First-principles data

tetragonal Rb2CaCdF6 (No. 87) | r2SCAN | electronic part of the relative permittivity at the r²SCAN level: 2.18
monoclinic Zn7GeF16 (No. 5) | r2SCAN | net spin moment: 0.00 μB per atom
monoclinic Ta13O33 (No. 12) | r2SCAN (remark: the magnetic order is undecided) | maximum local moment m_max: 0.17 μ_B | μ0M: 0.02 T | magnitude of the spin polarisation P at the Fermi energy: 78 % | FM stabilisation energy against the most favourable competing order: 0.0 meV per magnetic atom
orthorhombic cadmium silicon arsenide (CdSiAs2) (No. 33) | r2SCAN | volumetric mass density: 5.03 g/cm^3 | energy above the convex hull of competing phases: -45 meV atom⁻¹ | atomization energy per atom: 3.06 eV per atom [expt.: CdSiAs2 (chalcopyrite, I-42d): density = 5.12 g/cm³ (from lattice constants)]
FeAlB2As4O16 (I-4) | r²SCAN+U | formation energy: -1.89 eV per atom
hexagonal Mo3Ir3Si (No. 176) | r²SCAN+rVV10 | G: 114 GPa | modulus of elasticity in tension: 305 GPa
Sc3GeS2 (P6322) | PBEsol | formation energy: -1.61 eV per atom
triclinic Cu12Cd6Sb2Si5Te11S12 (No. 1) | r²SCANh | formation energy: -0.39 eV per atom
monoclinic CaFe3O(PO4)3 (No. 11), (102) slab | r²SCAN+U | E_surf: 0.89 J m-2
monoclinic Ti8P9 (No. 12), (13-3) slab | r2SCAN | work function φ: 4.33 eV
tetragonal HfZnGa2 (No. 123), (111) slab, slab: large | RPBE | energy of adsorption of OH (GGA-RPBE): -1.00 eV
WOs2C2 (P63/mmc), (0001) surface | r2SCAN | work function φ: 5.15 eV
monoclinic Li6Sn8SbBr24 (No. 15) | HSEsol (remark: the magnetic order is undecided) | net spin moment: 0.00 μB per atom
KAlPaN3 (Cmcm) | HSE06 | calculated bandgap: 3.54 eV
orthorhombic CsKAgTeBr (No. 36) | r²SCAN+rVV10 | energy above the convex hull of competing phases: 36 meV atom⁻¹
trigonal KGa5Ge3Si12Se4 (No. 164) | r²SCAN+rVV10 | calculated bandgap: 0.57 eV
Nb2CrB2 (P4/mbm) | r2SCAN | bulk elastic modulus: 268 GPa
BaSnF6 (R-3) | HSE06 | calculated lowest direct bandgap: 7.89 eV
trigonal Sb8O11 (No. 156) | r²SCAN+rVV10 | calculated bandgap: 1.92 eV
orthorhombic Pd19Tl5 (No. 25) | RPBE | ΔE_H (RPBE): -0.42 eV
tetragonal LiZnAlAs2 (No. 115), (100) slab | r2SCAN | E_surf: 0.66 J m-2
monoclinic Cs3BS3 (No. 14), (100) slab | r2SCAN | semi-local DFT electron affinity (EA): 0.32 eV | semilocal ionisation potential IP = E_vac − EV: 3.39 eV
orthorhombic Ba2PdO3 (No. 71) | HSE06 | formation energy: -2.05 eV per atom
monoclinic Li3Mg2Be2Al3S10 (No. 4) | G0W0 from r²SCAN | calculated direct bandgap Eg,dir (G0W0 with SOC): 6.15 eV | calculated minimum direct gap minus fundamental gap from G0W0 with spin-orbit coupling: 0.02 eV